Computed values

optB88-vdW//rev-vdW-DF2 gives the reaction Ir(cod)(Cp)* → Ir(cod)* + (Cp)* on Ir(211) precovered with 7.7 NH per nm² (1.82 nm² cell, cod: 1,5-cyclooctadiene) (remark: the same calculation in rev-vdW-DF2 missed its lab check on clean surfaces' barriers; a lower path may have been missed; DFT didn't follow the whole path) a transition-state energy relative to the gas-phase reactant of 0.67 eV.
RPBE//rev-vdW-DF2 predicts that the surface reaction Si₂H₆(a) → 2 SiH₃(a) on Si-terminated Mo₃Si (110) precovered with 7.4 Br per square nanometre (cell cross-section 1.35 nm^2) (remark: the saddle has no imaginary mode on a rigid slab; the layer rearranges into a higher form than its reference, and a lower one may exist; the saddle is mainly another motion than the bond's breaking) has a transition-state energy relative to the gas-phase reactant of 4.76 eV.
r2SCAN+rVV10//rev-vdW-DF2 predicts that the reaction (CH₃)₂NNH₂* → N(CH₃)₂* + NH₂* on Ru(0001) precovered with 1.9 (Cp) per nm² (cell cross-section 1.59 nm^2) (remark: the same calculation in rev-vdW-DF2 missed its lab check on clean surfaces' barriers; any barrier to entering the layer is left out) has a transition-state energy relative to the gas-phase reactant of -1.04 eV.
RPBE//rev-vdW-DF2 gives the reaction Rh(acac)(cod)* → Rh(cyclo[CH2CH2CHCHCH2CHCHCH])(acac)* + H* on Rh(211) precovered with 11.2 B per nm² (1.78 nm² cell, acac: acetylacetonate, cod: 1,5-cyclooctadiene) (remark: the barrier may be far too high, as the path may not begin at the reactant's lowest pose) a transition-state energy relative to the gas-phase reactant of 1.60 eV.
RPBE//rev-vdW-DF2 gives Ni(CH₂CHCH₂)₂(ads) → Ni(CH₂CHCH₂)(ads) + CH₂CHCH₂(ads) on NiSi₂(111) (Si termination, I precoverage 5.2 nm⁻²) (cell cross-section 1.15 nm^2) a transition-state energy relative to the gas-phase reactant of 0.67 eV and a transition-state energy relative to that on the clean surface, both referenced to the gas phase of 2.11 eV.
RPBE//rev-vdW-DF2 gives decomposition of adsorbed Mo(C₆H₆)₂ to adsorbed Mo(C₆H₆) and adsorbed C₆H₆ on Mo(110) with 4.6 preadsorbed O atoms per nm² (cell cross-section 1.75 nm^2) (remark: the path may rise further; any barrier to entering the layer is left out; only an estimate, as no saddle converged) a transition-state energy relative to the gas-phase reactant of 0.86 eV.
rev-vdW-DF2 gives the reaction SiH3Cl* → SiH2Cl* + H* on Si-terminated CoSi2(111) precovered with 2.7 Me-amd per nm² (1.49 nm² cell, Me-amd: N,N'-dimethylacetamidinate) (remark: this method missed its lab check on clean surfaces' barriers; the layer has a lower arrangement that the search missed; any barrier to entering the layer is left out; DFT didn't follow the whole path) a transition-state energy relative to the gas-phase reactant of -0.26 eV.
rev-vdW-DF2 predicts that the reaction SiH3N(CH3)2* → N(CH3)2* + SiH3* on Ni/Si-terminated NiSi(111) precovered with 1.9 dmap per nm² (1.54 nm² cell, dmap: 1-dimethylamino-2-propoxide) (remark: this method missed its lab check on clean surfaces' barriers; the layer has a lower arrangement that the search missed; any barrier to entering the layer is left out) has a transition-state energy relative to the gas-phase reactant of -0.63 eV.
r2SCAN+rVV10//rev-vdW-DF2 gives dissociation of adsorbed Si₂H₆ into SiH₃SiH₂* and H* on the Ru/Si-terminated (110) surface of CsCl-type RuSi at a Cl precoverage of 7.2 nm⁻² (cell cross-section 0.97 nm^2) (remark: the same calculation in rev-vdW-DF2 missed its lab check on clean surfaces' barriers; the surface itself rearranges; the layer rearranges into a higher form than its reference, and a lower one may exist; any barrier to entering the layer is left out) a transition-state energy relative to the gas-phase reactant of -1.01 eV.
rev-vdW-DF2 predicts that the reaction Co(Me-amd)2* → Co(Me-amd)* + Me-amd* on Co/Si-terminated CoSi(100) precovered with 14.1 Si per nm² (1.56 nm² cell, Me-amd: N,N'-dimethylacetamidinate) (remark: this method missed its lab check on clean surfaces' barriers; the barrier may be far too high, as the path may not begin at the reactant's lowest pose; the surface itself rearranges; the saddle is mainly another motion than the bond's breaking; DFT didn't follow the whole path) has a transition-state energy relative to the gas-phase reactant of -2.84 eV.
RPBE//rev-vdW-DF2 predicts that the reaction Ru(Me-amd)2(CO)2* → Ru(Me-amd)2(CO)* + CO* on Al-terminated RuAl(100) precovered with 4.3 C2H5 per nm² (1.61 nm² cell, Me-amd: N,N'-dimethylacetamidinate) has a transition-state energy relative to the gas-phase reactant of 5.47 eV.
optB88-vdW//rev-vdW-DF2 gives the reaction SiH₂I₂* → SiHI₂* + H* on Si-terminated NbSi₂(101̄2) precovered with 7.8 CH₃ per nm² (cell cross-section 1.53 nm^2) (remark: the same calculation in rev-vdW-DF2 missed its lab check on clean surfaces' barriers; the surface itself rearranges; the layer rearranges into a higher form than its reference, and a lower one may exist; may include a further rebuilding of the surface; any barrier to entering the layer is left out) a transition-state energy relative to the gas-phase reactant of 0.75 eV.
r2SCAN+rVV10//rev-vdW-DF2 predicts that the reaction Ni(acac)2* → Ni(acac)* + acac* on Al/Ni-terminated NiAl(110) precovered with 21.9 Ni per nm² (1.64 nm² cell, acac: acetylacetonate) (remark: the same calculation in rev-vdW-DF2 missed its lab check on clean surfaces' barriers; may include the slab's own magnetism; only an estimate, as no saddle converged) has a transition-state energy relative to the gas-phase reactant of -3.04 eV.
optB88-vdW//rev-vdW-DF2 predicts that the reaction SiHCl₃* → SiCl₃* + H* on Si-terminated TaSi₂(101̄2) precovered with 7.9 CH₃O per nm² (cell cross-section 1.53 nm^2) (remark: the same calculation in rev-vdW-DF2 missed its lab check on clean surfaces' barriers; the layer has a lower arrangement that the search missed; the surface itself rearranges; counts from the reactant's rearranged layer; the search may have missed a lower arrangement of the layer; may include a further rebuilding of the surface; the barrier may be too low, as DFT didn't follow the whole path) has a transition-state energy relative to the gas-phase reactant of -0.09 eV.
RPBE//rev-vdW-DF2 predicts that the reaction Al(iPr-amd)I2* → Al(iPr-amd)I* + I* on Al/Cu-terminated θ-CuAl2(101) (iPr-amd: N,N'-diisopropylacetamidinate) (remark: the top lies below the separated reactants or products) has a transition-state energy relative to the gas-phase reactant of 0.60 eV.
RPBE//rev-vdW-DF2 gives the TiSi₂(111) surface reaction Ti(CH₃)Cl₃* → Ti(CH₂)Cl₃* + H* (C54 structure, Si-terminated slab, 5.9 at./nm² of preadsorbed I) (cell cross-section 1.36 nm^2) (remark: the layer has a lower arrangement that the search missed; the surface itself rearranges) a transition-state energy relative to the gas-phase reactant of 3.14 eV.
RPBE//rev-vdW-DF2 gives the reaction Hf(N(CH3)2)3(Cp)* → Hf(CH3NCH2)(N(CH3)2)2(Cp)* + H* on Si-terminated HfSi(210) (axes b < c < a) (remark: DFT didn't follow the whole path) a transition-state energy relative to the gas-phase reactant of 2.00 eV.
rev-vdW-DF2 predicts that Co(CO)₃(NO)* → Co(CO)₂(NO)* + CO* on the Al/Co-terminated CoAl(110) surface with 14.3 preadsorbed Al atoms/nm² (cell cross-section 0.91 nm^2) (remark: this method missed its lab check on clean surfaces' barriers; the surface itself rearranges; only an estimate, as no saddle converged) has a transition-state energy relative to the gas-phase reactant of -2.46 eV and a transition-state energy relative to that on the clean surface, both referenced to the gas phase of 0.23 eV.